Computed values

## La3AuN3 [P4/mmm]
PET-OMat-S (machine-learned potential) results
lowest zone-center optical phonon frequency (negative if imaginary): 81.61 cm-1

## Cu2MoNi [P4/mmm], with the lattice vectors of MoRu2Ni
BLYP results
electronic DOS in a window of about ±0.2 eV centered on the Fermi energy: 1.337 states/eV per atom
Fermi-surface average of vF: 2.176 10⁵ m/s
spin polarization near the Fermi level: -23.65 %
maximum spin magnetic moment on a single atom: 1.060 Bohr magnetons

## AlCNSi [P3m1], pressure: 4 GPa
PBEsol results
theoretical bandgap: 3.25 eV

## Al2As5In3 [I-4m2]
PBEsol results
lowest zone-center optical phonon frequency (negative if imaginary): 43.98 cm-1
isotropic average of the lattice thermal conductivity tensor at 300 K: 13.02 W/(m K)
κ_lat ⊥ c at 300 K: 15.27 W/(m K)
mean κ_lat of the monoisotopic crystal at T = 300 K: 13.03 W/(m K)

## N5W3Zr2 [P-6m2]
PBEsol results
lowest zone-center optical phonon frequency (negative if imaginary): 74.59 cm-1
phonon-limited basal-plane resistivity at 300 K: 41.26 μΩ-cm
phonon-induced electrical resistivity in the c direction at 300 K: 124.1 μΩ-cm
EPC constant λ: 0.449
electronic mean free path at T = 300 K: 4.692 nm

## Co4ZrTaSi4 [Cmmm], +0.8% biaxial strain in the (001) plane
r²SCAN+SOC results
theoretical bandgap: 0.00 eV

## Al2NiS4 [C2/m]
LDA results
net magnetization: 0.00 μB per atom

## Ir5Pt3 [P4/mmm], at 5 GPa
PET-MAD-S 1.6 (machine-learned potential) results
lowest zone-center optical phonon frequency (negative if imaginary): 52.58 cm-1

## Mg2ScSn [P4/mmm], pressure: 6 GPa
BEEF-vdW results
electronic DOS in a window of about ±0.2 eV centered on the Fermi energy: 0.365 states/eV per atom
Fermi-surface average of vF: 6.409 10⁵ m/s

## NbP2Ti [R3m]
HSE06 results
electronic DOS in a window of about ±0.2 eV centered on the Fermi energy: 0.492 states/eV per atom
Fermi-surface average of vF: 4.476 10⁵ m/s

## Ge2Sn2S3Se [Cm]
PBEsol results
remark: without LO-TO splitting
highest-frequency Γ mode without LO–TO splitting: 224 cm-1

## Ge4S2Se3Sn [R3m]
PET-OMat-S (machine-learned potential) results
Hill shear modulus: 19.85 GPa
Young's modulus E in the Hill approximation: 49.92 GPa
elastic stiffness c11: 77.76 GPa
elastic stiffness c12: 22.08 GPa
elastic stiffness c13: 25.93 GPa
elastic stiffness c33: 32.92 GPa

## Al4ScY [F-43m]
r2SCAN results
remark: without LO-TO splitting
highest-frequency Γ mode without LO–TO splitting: 429 cm-1

## As5Nb6P [P-62m]
WC results
heat of formation: -0.79 eV/atom

## AgAlSnS4 [I-4]
MACE-MPA-0+D3(BJ) (machine-learned potential) results
Hill shear modulus: 15.84 GPa
Young's modulus E in the Hill approximation: 41.62 GPa
elastic stiffness c11: 52.56 GPa
elastic stiffness c12: 24.39 GPa
elastic stiffness c13: 33.66 GPa
elastic stiffness c33: 47.38 GPa

## O3Sn2 [C2/m], (001)-plane biaxial strain: -2%
MACE-MPA-0+D3(BJ) (machine-learned potential) results
ΔE vs. the undeformed cell: 4.334 meV/atom
average of the two in-plane principal stresses (tension taken as positive): -2.521 GPa